- Ho$_3$NTe$_3$ (Pnma): hybrid DFT (HSE06) volume 28.9 Å³/atom